{"compound": "YAgSSe", "space_group": "Cmm2", "method": "hybrid DFT (HSE06)", "remark": "doubtful: it includes the strain energy of another functional's geometry", "energy per atom referenced to the P21 structure [meV/atom]": 0.62}